Formula  Space group  Case  Theory  Remark  Result  experimental value
LaGd5Al6O18  P321, no. 150  -  HSE06  -  theoretical band gap E_g 6.29 eV  -
Cs2AgYF6  Fm-3m, no. 225  (110) face, against: InP  r2SCAN+rVV10  about 1.4 eV less on a face of like energy  ionisation potential from a semi-local functional 5.88 eV; CBM depth below vacuum (semi-local functional) 2.08 eV  -
GaGe2P  Pmm2, no. 25  -  HSE06  -  ΔH_f -0.12 eV per atom  -
LiIn5Se8  P-42m, no. 111  neutral V_{In}  r2SCAN+rVV10  -  vacancy-induced change in total magnetic moment 1 μB  -
Ge3Sb2O9  P63/m, no. 176  -  r2SCAN, without spin-orbit coupling, over all directions  -  average electron effective mass 1.16 m0  -
CdI2 (cadmium(II) iodide)  Ibam, no. 72  -  HSE06+D3  -  magnetization M 0.00 Bohr magnetons per atom  -
Li2MgO2  P63/mmc  -  HSE06  -  theoretical minimum vertical gap between the valence and conduction bands 5.32 eV  -
Mn3TiN4  I-42m, no. 121  -  r²SCAN  the magnetic order is undecided  magnetization M 0.38 Bohr magnetons per atom  -
BaSrZr8Tc6Bi2  Pmma  -  r²SCAN  -  bulk modulus B 74 GPa  -
RbPb2IBr4  I4/mcm, no. 140  -  vdW-DF3-opt2  -  average volume per atom 33.5 Å³ per atom  -
La7MgMn4Fe3O24  R3, no. 146  -  HSE06  -  average volume per atom 11.7 Å³ per atom  -
Rb2Sc12Ge3S12  C2/m, no. 12  -  r²SCAN  -  shear modulus of elasticity 38 GPa; E 94 GPa  -
TlGaO2(OH)F·H2O  Cmc21, no. 36  -  HSE06+D3  -  ΔH_f -1.25 eV per atom  -
Ni8Cu  Immm, no. 71  -  r²SCAN  -  average volume per atom 10.6 Å³ per atom  -
W3S11  P21/m, no. 11  -  HSE06  -  theoretical band gap E_g 0.71 eV  -
Na2Pd3Pt3GeSi3  Cmmm, no. 65  -  r²SCAN  -  theoretical band gap E_g 0.00 eV  -
Mn13Ge2  P-1  (001) surface  RPBE  relaxed again to a b axis 13% shorter than its try's  energy of hydrogen adsorption with the revised Perdew–Burke–Ernzerhof (RPBE) functional -0.54 eV; energy of sulfur adsorption with the revised Perdew–Burke–Ernzerhof (RPBE) functional -2.15 eV; hydrogen adsorption energy minus sulfur adsorption energy calculated with the RPBE functional 1.60 eV  -
Cs2Ba3Mo3Re2O20  Cc, no. 9  -  r²SCAN  -  average volume per atom 18.2 Å³ per atom  -
Ba3SnGe3Se  Pnma, no. 62  (211) face  r²SCAN  -  valence band maximum below the vacuum level 3.34 eV  -
CdS  Imm2  -  r2SCAN+rVV10  -  mass per unit volume 4.37 g/cm^3; E_hull (compound itself excluded from the hull) 103 meV per atom; E_coh 2.89 eV per atom  CdS (hexagonal, P63mc): density 4.82 g/cm³ (298 K); CdS (phase not stated): cohesive energy 128 kcal/mol (atomization energy per formula unit)
SrTaF7  P21/m, no. 11  -  r²SCAN  -  electronic part of the relative permittivity at the r²SCAN level 2.39  -
GdIn7Se20  P1, no. 1  -  r2SCAN+rVV10  the magnetic order is undecided  magnetization M 0.25 Bohr magnetons per atom  -
HgAl2GeAs4  I-42m  -  G0W0 from r2SCAN (with r2SCAN's spin-orbit coupling added)  -  theoretical lowest direct energy gap at the G0W0 level including spin–orbit interaction 1.32 eV; theoretical difference between the direct and fundamental band gaps (G0W0+SOC) 0.00 eV  -
Mg3Mn2(CN2)5  C2/m  (100) surface, against: CdTe  band alignment (HSE06, as a correction to r2SCAN+rVV10)  -  ΔE_c relative to CdTe (HSE06, most stable surface) 2.61 eV; HSE06 valence band offset (hole barrier) from CdTe at the most stable surface -0.39 eV; lowest carrier injection barrier from CdTe calculated with the HSE06 hybrid functional -0.39 eV  -
SiO2 (silicon dioxide)  C2, no. 5  -  r2SCAN+rVV10  -  ΔH_f -3.03 eV per atom  SiO2 (α-tridymite): formation enthalpy -909.06 kJ/mol (298 K)
NaAgAl2O4  P-3m1, no. 164  -  r2SCAN+rVV10  -  bulk modulus B 164 GPa  -
NaZrNTe  P4/nmm  -  HSEsol  -  theoretical band gap E_g 0.20 eV  -
Co2PtN  P63/mmc, no. 194  NM calculation  r²SCAN  -  mass per unit volume 12.97 g/cm^3; E_coh 4.85 eV per atom; density of states at the Fermi energy 0.575 per eV per atom  -
Ta2Nb2Ni2Pt3  Cmmm, no. 65  -  r²SCAN  -  mass per unit volume 15.34 g/cm^3; E_hull (compound itself excluded from the hull) 32 meV per atom; E_coh 6.68 eV per atom; density of states at the Fermi energy 0.62 per eV per atom  -
La5Si2IF  C2/c, no. 15  -  r²SCAN  -  ΔH_f -1.27 eV per atom  -
Sr7PtSn8O24  P4mm, no. 99  -  r²SCAN  -  shear modulus of elasticity 81 GPa; E 206 GPa  -
TlNi2GeO3(AsO4)  R-3, no. 148  -  r2SCAN+U+rVV10  -  theoretical band gap E_g 3.58 eV  -